Compound; Space group; Theory; Highest polar longitudinal optical phonon frequency [cm^-1]
Hf2BaO5; No. 12; DFT (r2SCAN); 818
Ca3GaAs3; Pnma; DFT (r2SCAN); 267
FeBa2Ge2O7; No. 113; r2SCAN+U and HSE06; 845
orthorhombic silver sulfate; No. 70; DFT (r2SCAN); 1122